{"compound": "PbYBiZrO₆", "space_group": "R3, no. 146", "method": "DFT-HSE06", "theoretical smallest valence-to-conduction band separation at the same k-point [eV]": 4.16}
{"compound": "tetrafluorosilane (SiF₄)", "space_group": "I4/mmm, no. 139", "method": "DFT-HSE06", "theoretical smallest valence-to-conduction band separation at the same k-point [eV]": 8.94}